{"compound": "gaseous MoHCl", "system": "name: chlorohydridomolybdenum", "method": "ωB97M-V//ωB97X-D3(BJ)", "Mo 5s character of the added electron's orbital in the geometry-optimised anion [%]": 51, "Mo 4d character of the added electron's orbital in the geometry-optimised anion [%]": 46, "RMS radius of the excess-electron orbital in the relaxed anion [angstrom]": 1.8}
{"compound": "a-GaZnO (Ga:Zn = 1:5)", "system": "Zn atom (neighbours O at 1.95, 1.97 and 2.06 Å; nearest metal Zn at 2.70 Å; 1.8 Å from the defect) at an O vacancy (charge +1; the missing O was bonded to 1 Ga and 2 Zn; nearest metals Zn at 1.5 Å, Zn at 1.8 Å, Ga at 2.9 Å, Zn at 3.0 Å and Zn at 3.5 Å)", "method": "HSE06 on r2SCAN geometries", "remark": "a learned potential made the glass; it may ionize in a larger cell; this form is never the stable one in HSE06", "s-like net spin within the atom's PAW radius [electrons]": 0.041, "on-site p spin magnetisation within the PAW radius [electrons]": 0.027, "local d spin magnetization in the PAW sphere [electrons]": 0.027}
{"compound": "aqueous [Cd(OH)3(H2O)]⁻", "system": "distorted tetrahedral, singlet", "method": "B3LYP-D4/C-PCM with no outer waters", "largest harmonic wavenumber [cm⁻¹]": 3832}
{"compound": "isolated neutral Ge–Sn atom pair", "system": "lowest electronic state found, classical scattering by the repulsive part of the potential, Sn striking Ge at rest, by laboratory energy", "method": "scalar-relativistic r2SCAN", "remark": "not checked against measurements", "nuclear stopping cross section at 263 eV [eV Å²]": 557, "nuclear stopping cross section at 790 eV [eV Å²]": 1080, "nuclear stopping cross section at 2634 eV [eV Å²]": 2030, "nuclear stopping cross section at 7903 eV [eV Å²]": 3190}
{"compound": "TaN(100) (cubic, clean, distorted)", "system": "surface Ta atom (bonded to 5 N; 0.7 Å below the surface's top heavy atom; one of 16 alike)", "method": "r2SCAN on r2SCAN+rVV10 geometries", "remark": "the thin slab distorts; the surface is metastable, as it has a lower form", "ground-state Bader charge of Ta [e]": 1.77, "final-state partial charge on Ta from Bader analysis, including the charge of the core hole [e]": 1.27}
{"compound": "bare non-crystalline InGaZnO4", "system": "surface Ga atom (bonded to 4 O, and to O of the adsorbate; 2.2 Å below the adsorbate-free surface's top heavy atom) beside intact adsorbed RuO4, coverage 0.86 per nm²", "method": "r2SCAN on r2SCAN+rVV10 geometries", "remark": "one small patch, and a learned potential made the glass", "ground-state Bader charge of Ga [e]": 1.94, "final-state partial charge on Ga from Bader analysis, including the charge of the core hole [e]": 2.33}
{"compound": "reaction Ru(CH3C(O)CC(CH3)O)* → Ru* + CH3C(O)CC(CH3)O* on Ru/Si-terminated CsCl-type RuSi(110)", "method": "rev-vdW-DF2", "remark": "this method missed its lab check; the saddle has no imaginary mode on a rigid slab", "activation barrier relative to the adsorbed reactant [eV]": 0.65}
{"compound": "monoclinic HfO2", "space_group": "P21/c", "system": "Ti on Hf's site next to a vacancy of O, charge -2, spin 1, on the O site with 4 Hf at a mean 2.20 Å, about C1 symmetry, nucleus: Hf with 7 O at 2.04 to 2.27 Å, 3.37 Å from the atom with the most spin", "method": "DD-PBE0 on HSE06 geometries", "remark": "hardly checked against measurements for such a metal; the isotropic part lacks core polarization", "Hf-177 isotropic HFCC [MHz]": 3.54, "b(¹⁷⁷Hf) in A∥ = a + 2b [MHz]": -0.16}
{"compound": "gas-phase reaction Zr(NMe2)3(StBu) → Zr(NMe2)3(SH) + Me2C=CH2", "method": "ωB97M-V", "remark": "not checked against measurements", "enthalpy of activation at 298 K (one step) [kJ/mol]": 226.0, "ΔG^‡ for one step at 298 K, 1 bar [kJ/mol]": 220, "ΔG^‡ for one step at 500 K, 1 bar [kJ/mol]": 217, "ΔG^‡ for one step at 700 K, 1 bar [kJ/mol]": 214, "Δ‡S (one step, 298 K, 1 bar) [J/(mol K)]": 20}
{"compound": "Nb (niobium metal)", "space_group": "Im-3m", "system": "vacancy-mediated Ru diffusion, on Nb's site, paired with a vacancy of Nb", "method": "optB86b-vdW on r2SCAN geometries", "remark": "not checked against measurements", "3D migration barrier [eV]": 1.68, "highest saddle-point energy for solute jumps, relative to the most stable solute–vacancy pair [eV]": 1.68, "solute–vacancy binding energy (positive = attractive) [eV]": 0.21}
{"compound": "single Ru adatom at a B step of stepped Ru(0001) (triangular microfacet, every third step-edge site being Sn)", "method": "transition-state theory on r2SCAN+rVV10 with PBEsol's prefactor", "remark": "this method missed its lab check on barriers; the program warned about an electronic state; functionals disagree on its spin; the slab's magnetism may be an artefact; the added element's arrangement is assumed", "Γ_hop per path for step descent at 25 °C [s⁻¹]": 0.42, "Γ_hop per path for step descent at 100 °C [s⁻¹]": 160, "Γ_hop per path for step descent at 250 °C [s⁻¹]": 140000, "Γ_hop per path for step descent at 400 °C [s⁻¹]": 5.8e+06}
{"compound": "Mo_i in CDO (SiCOH), CH3/Si = 2/3", "system": "charge 0, mean over cells", "method": "HSE06 on r2SCAN geometries", "remark": "not checked against measurements; the glass is a bond-switching model; a saddle is unconfirmed; an electronic state is unsure", "barrier for 10 Å migration out of its deepest site [eV]": 2.21}
{"compound": "splitting of adsorbed SiClN(CH3)2 into adsorbed SiN(CH3)2 and one chlorine adatom on the silicon-terminated (10-11) plane of hexagonal MoSi2", "method": "RPBE//rev-vdW-DF2", "activation barrier relative to the adsorbed reactant [eV]": 0.43}
{"compound": "alpha-Al2O3", "space_group": "R-3c", "system": "interstitial F, charge -1, no free-carrier scattering, 1e20 defects/cm³, averaged over directions", "method": "PBEsol (partly with r2SCAN force constants) + T-matrix and Boltzmann transport", "remark": "the same calculation in r2SCAN missed its lab check on dopants that give free carriers; the defect's scattering is probably a little low", "lattice thermal conductivity at 300 K with defect scattering from force-constant changes only (defect mass neglected) [W/m-K]": 31.8}
{"compound": "Ru2Al3", "space_group": "I4/mmm", "system": "r2SCAN structure", "method": "r2SCAN + Boltzmann transport with a constant relaxation time", "remark": "this method missed its lab check on Hall coefficients for a constant mean free path; so anisotropic that a polycrystal's value can lie far from the mean", "295 K ordinary Hall coeff. (low field, B along a, − for electrons, + for holes) [×10⁻¹⁰ m³/C]": 3.99, "low-field ordinary Hall coeff. (295 K, B ∥ c, n-type negative) [×10⁻¹⁰ m³/C]": 2.96, "orientationally averaged weak-field ordinary Hall coefficient at 295 K [×10⁻¹⁰ m³/C]": 3.65}
{"compound": "unsupported w-ZnO(0001) film (P6_3mc, 4 cation layers)", "system": "2×2 cell, with 2 × (OH⁻ added on the positive face and H⁺ added on the negative face) per 36 Å² cell", "method": "r2SCAN+rVV10", "remark": "not checked against measurements; sensitive to the arrangement of H; the k-mesh can miss a band edge", "ionization potential of the positively poled surface [eV]": 4.24, "ionisation energy I of the surface with negative bound charge [eV]": 4.98, "E_vac − E_CBM at the positive polar face [eV]": 2.68, "E_ea (negatively polarised face) [eV]": 3.42, "calculated electronic band gap (counting any surface states) [eV]": 1.56}
{"compound": "2Si+1Ga-backed N dangling-bond trap near Si3N4 on polar-face GaN", "system": "1.1 Å into the amorphous Si3N4 from interface 1, the Ga face, (0001), of GaN against Si3N4, total charge 0, reaction: N• + H2 → N-H + H", "method": "r2SCAN+rVV10", "remark": "one path at one site in one model; the released atom ends up bonded, not free; the products have a lower arrangement; not checked against measurements", "activation energy of the reverse reaction [eV]": 1.09, "E_FS − E_IS [eV]": -0.90}
{"compound": "zinc-blende aluminium phosphide", "space_group": "F-43m", "system": "substitutional Sb on the P site (Sb(P)), with the pure elements as reservoirs", "method": "r2SCAN with HSE06 band edges", "remark": "not checked against measurements", "defect formation energy with E_F halfway between the VBM and CBM [eV]": 1.60, "q minimizing the formation energy E_f(q) at E_F = E_g/2 above the VBM [e]": 0.00}
{"compound": "thermally activated ALD of IrSi using IrCl3/SiH3CH3 cycles on IrSi(011) terminated by silicon (cell edges b < a < c)", "system": "doses: 10 Pa for 2 s then 100 Pa for 10 s, with 5 s purges", "method": "a mean-field microkinetic model on optB88-vdW//rev-vdW-DF2 (worse than guessing on published processes)", "remark": "this model missed its lab check; growth from the precursor alone may be false; some by-products' volatility is assumed; saturation is unsure, as dense layers rebuild the surface; no growth of IrSi, with solid C favoured; that may be false, as this functional puts deposition too far uphill; not yet steady", "net growth per cycle (GPC) of Ir at 100 °C [atoms/nm²]": 0.039, "net growth per cycle (GPC) of Si at 100 °C [atoms/nm²]": 0.00}
{"compound": "a-InGaO (In:Ga = 1:5)", "system": "Ga atom (bonded to 4 O; 2.65 Å from the defect) at an O vacancy holding one H (charge +1; as H on metal; the missing O was bonded to 3 Ga; nearest metals Ga at 2.0 Å, Ga at 2.2 Å, Ga at 2.7 Å, Ga at 3.0 Å and Ga at 3.3 Å)", "method": "DFT-r2SCAN", "remark": "such values missed their lab check; a learned potential made the glass; includes a lasting rearrangement of the glass; the sign means little, as η is near 1", "⁷¹Ga quadrupolar coupling constant C_Q [MHz]": -14.2, "quadrupolar asymmetry": 0.91}
{"compound": "Al3Sc (scandium trialuminide)", "system": "B step edge (close-packed, triangular microfacet) on the (111) face, L12 structure, unreconstructed, one layer high, from the vicinal (332) surface with terraces 13.3 Å wide, lowest-energy edge termination in PBEsol at midway chemical potentials, whose least coordinated atom is Al with 7 neighbours, with 0.33 fewer Sc atoms per period than the crystal and its terraces would have", "method": "RPBE on rescaled PBEsol geometries", "remark": "the same calculation in r2SCAN+rVV10 missed its lab check", "formation energy per step period at the center of the chemical potential range bounded by the pure elements [meV]": 565, "ledge energy per unit length at the centre of the chemical potential window set by the pure elements [meV/Å]": 96.6, "E_step per period (Al-rich, μ_Al = μ of pure Al) [meV]": 275, "E_step per period (Sc-rich, μ_Sc = μ of pure Sc) [meV]": 855}
{"compound": "an isolated pair of neutral H and Ti atoms", "system": "lowest electronic state found, classical scattering by the repulsive part of the potential, by centre-of-mass energy", "method": "scalar-relativistic PBE0", "remark": "not checked against measurements", "diffusion cross-section Q⁽¹⁾ at E = 100 eV [Å²]": 0.796, "diffusion cross-section Q⁽¹⁾ at E = 300 eV [Å²]": 0.354, "diffusion cross-section Q⁽¹⁾ at E = 1000 eV [Å²]": 0.110, "diffusion cross-section Q⁽¹⁾ at E = 3000 eV [Å²]": 0.0295}
{"compound": "AlMe3 adsorbed on β-Si3N4(0001) with 6.0 Si-H and 6.0 NH per nm²", "system": "coverage 0.67 per nm², intact", "method": "HSE06-D3//r2SCAN+rVV10", "remark": "not checked against measurements; counts from the monomer, though the vapour can be largely dimers", "E_ad (negative values indicate attraction to the surface) [eV]": -1.10}
{"compound": "atomic tungsten adsorbed as a layer on Si-terminated tetragonal WSi2(112)", "system": "1.24 nm² cell", "method": "rev-vdW-DF2", "remark": "not checked against measurements; at best metastable in rev-vdW-DF2", "adlayer formation energy per adsorbate at 18.5/nm², with bulk W as the reference state [eV]": 0.88}
{"compound": "a-InGaZnO (In:Ga:Zn = 5:1:6)", "system": "H atom (of a hydroxyl; nearest O at 0.990 and 1.61 Å; its O has Zn at 2.01 Å (which has 4 O), In at 2.17 Å (5 O), Zn at 2.32 Å (5 O)) at interstitial H (charge +1; as a hydroxyl; nearest metals Zn at 2.4 Å, Zn at 2.4 Å, In at 2.5 Å, Zn at 2.8 Å and In at 2.9 Å)", "method": "DFT-r2SCAN", "remark": "such values missed their lab check, which had only other elements; a learned potential made the glass", "²H NMR quadrupolar coupling parameter C_Q [MHz]": 0.213, "quadrupolar asymmetry": 0.07}
{"compound": "a-SiO2 with 4.1 surface OH sites per nm²", "system": "band of the antisymmetric deformation of CH3 bonded to C (2 modes per cell) at the reacting site after the step O-H* + Si(nPr)(OMe)3 → O-Si(nPr)(OMe)2* + MeOH, 1.5 nm² cell", "method": "rev-vdW-DF2", "remark": "such values missed their lab check in r2SCAN+rVV10; one small patch, and a learned potential made the glass; the product may have lower forms", "intensity-weighted average harmonic wavenumber [cm⁻¹]": 1446}
{"compound": "antipolar Pbca polymorph of Hf0.5Zr0.5O2 co-substituted with yttrium (3.12% of metal sites) and scandium (3.12% of metal sites) and compensated by oxygen vacancies (1.56% of oxygen sites)", "system": "stress-free, one quasi-random Hf15Zr15YScO63 cell", "method": "r2SCAN+rVV10", "cell volume normalized per cation site [Å3]": 33.48}
{"compound": "isolated neutral Si–Cs atom pair", "system": "lowest electronic state found", "method": "scalar-relativistic r2SCAN", "highest occupied molecular orbital energy at a separation of 0.25 Å [eV]": -2.83, "highest occupied molecular orbital energy at a separation of 0.3 Å [eV]": -3.26, "highest occupied molecular orbital energy at a separation of 0.35 Å [eV]": -2.89, "highest occupied molecular orbital energy at a separation of 0.4 Å [eV]": -2.10, "highest occupied molecular orbital energy at a separation of 0.45 Å [eV]": -2.16, "highest occupied molecular orbital energy at a separation of 0.5 Å [eV]": -3.15}
{"compound": "180° wall between polar domains on the (10-10) plane of wurtzite BN", "system": "the zigzag inversion boundary IDB*, at -4% biaxial strain across the polar axis", "method": "HSE06 on r2SCAN+rVV10 geometries", "remark": "not checked against measurements; the path didn't fully converge", "Peierls barrier of the domain wall per unit area [mJ/m²]": 1873.6}
{"compound": "AlN(10-10), outermost Al atoms each bonded to one NH2, outermost N atoms each bonded to one H", "system": "reaction N-H* + SiH3(NiPr2) → N-SiH3* + HNiPr2 (first ligand exchange), 0.93 nm² cell", "method": "RPBE//r2SCAN+rVV10", "remark": "not checked against measurements", "energy of adsorption before reaction, with negative values for bound states [eV]": 0.39, "net reaction energy including product desorption, from separated reactants to separated products [eV]": -0.02, "E_rxn at the most stable site found (separated products vs. separated reactants) [eV]": -0.18, "reaction energy to the adsorbed product state, referenced to the separated reactants, before desorption [eV]": 0.36, "desorption energy of the volatile product [eV]": -0.38}
{"compound": "AsH3 adsorbed on bare Cu2O(111)", "system": "coverage 0.81 per nm², intact", "method": "r2SCAN+rVV10", "remark": "not checked against measurements; distant slab atoms move, so it may depend on the cell's size; the surface is metastable, as it has a lower form", "E_ad (negative values indicate attraction to the surface) [eV]": -1.31}
{"compound": "Si(100)-(2×1) with the dangling bond of every dimer atom saturated by one Cl", "system": "Hf atom (in HfI3; bonded to 3 I, and to Cl of the surface) of reacted HfI4 (split into ClHfI3 (with Cl from the slab, with no bond to the surface) and I (on Si)), coverage 0.85 per nm²", "method": "HSE06 ΔSCF on r2SCAN+rVV10 geometries", "remark": "its lab check passed, but had no case like this; its calibration, in a metal, may not carry over; other products may be lower; less sure for a transition metal in a compound", "E_B(Hf 4f7/2) (adsorbate-free surface E_vac = 0, calibrated to one experimental line) [eV]": 22.60}